Calculated properties

* silicon (Si), H interstitial paired with a substitutional Pd atom, charge 0, spin 1/2, about C1 symmetry, nucleus: Si with 3 Si at 2.33 to 2.37 Å, 1 Pd at 2.41 Å and 1 H at 2.57 Å, with the most spin: r2SCAN on HSE06 geometries (remark: the isotropic part lacks core polarization) isotropic ²⁹Si hyperfine parameter A_iso -142 MHz, axial component b of the ²⁹Si hyperfine tensor (A∥ = a + 2b) -27.8 MHz